compound  symmetry  case  functional  remark  electron effective mass [m_e]
Rb2Li2PbO4  C2/m, monoclinic  -  r2SCAN  -  0.47
ordered Ba0.5Sr0.5Se0.25Te0.75  Cmmm, orthorhombic  -  LAK  doubtful  0.40
ZrPtSSe3  Pm, monoclinic  2D form, 2-layer-thick film  rVV10  doubtful  0.48
CdZn4O5  I-4  -  N12  -  0.15
aluminum chloride (AlCl3)  R-3, rhombohedral  2D form, 4-layer-thick film  r²SCAN+D3(BJ)  -  1.29
Y2CI2  P-3m1, trigonal  2D form, 2-layer-thick film  r²SCAN+rVV10  -  0.35
Sn2NiF6  P-3  sheet, 2 layers  rVV10  -  2.69
Y3Sc2InN6  Cmmm, orthorhombic  -  LDA  -  0.23
Sr3SeS2  P-3m1, trigonal  -  HSE06  doubtful  0.40
CdZn4SeTe4  Imm2  -  BEEF-vdW  -  0.08
SnPt2Se6  P-31m, trigonal  -  rev-vdW-DF2  doubtful: the gap is so narrow that the bands may be inverted  0.53
ordered Hf0.5Zr0.5SnS4  I-4m2, tetragonal  -  LDA  doubtful  0.16